Calculated properties

GaTl3Br6 [Cmc2_1, orthorhombic] | r²SCAN+rVV10 | mean atomic volume 36.5 Å3/atom
K2HAsO4·6H2O [Cc] | r²SCAN with spin–orbit coupling | valence-band spin splitting Δv 0.00 meV | conduction-band spin splitting 0.00 meV
C12H10Cl3NO3S [P2_1/m, monoclinic] | r²SCAN+rVV10 | E_form -0.28 eV/atom
ordered Hf0.5Zr0.5Rh3 [P4/mmm, tetragonal] | DFT-r2SCAN | E_form -0.76 eV/atom
LaRhPtGe2 [P4/nmm] | DFT-HSE06 | theoretical E_gap 0.00 eV
Pt9La2Ca [R-3m, rhombohedral] | DFT-r2SCAN | imaginary dielectric function ε2 (interband only) at 3 eV 13 | imaginary dielectric function ε2 (interband only) at 5 eV 7.7
SmCsGeS4 [P2_12_12_1, orthorhombic] | r²SCAN+rVV10 | electron effective mass along [010] 0.55 m_e | electron effective mass along a 2.3 m_e
monoclinic GeAs [C2/m, monoclinic] | r²SCAN+rVV10 | mh* (∥ a) 0.16 m_e | effective mass of holes in the b direction 0.53 m_e | effective mass of holes along c* 2.6 m_e
Co2Mg5Y4 [P2/m, monoclinic] | DFT-r2SCAN | plasma energy ħω_p 2.46 eV | √⟨v_F²⟩ 2.91 ×10⁵ m/s | ρλ 27.1 ×10⁻¹⁶ Ω m² | minimum plasma energy ħω_p 1.71 eV | Drude plasma energy (maximum over directions) 2.81 eV | ρλ product along the best axis 21.3 ×10⁻¹⁶ Ω m²
Cs2RbNpF8 [I-4m2] | r²SCAN shifted to the HSE06 gap | refractive index n (λ → ∞) 1.51 | electronic dielectric constant 2.29 | index of refraction at 589 nm 1.53 | long-wavelength refractive-index anisotropy 0.006 | birefringence Δn at 589 nm 0.006 | Abbe value 51
Ta2CaBaO7 [Immm, orthorhombic] | DFT-HSE06 | theoretical Eg (direct) 4.17 eV | theoretical band-gap energy (incl. SOC) 3.85 eV | theoretical direct band gap with SOC 4.15 eV
Mg2Pd4InSb [R-3m] | DFT-r2SCAN | mean Bader basin volume V_Bader of Mg 5.6 Å3 | mean Bader basin volume V_Bader of Pd 21.2 Å3 | mean Bader basin volume V_Bader of In 17.5 Å3 | mean Bader basin volume V_Bader of Sb 20.9 Å3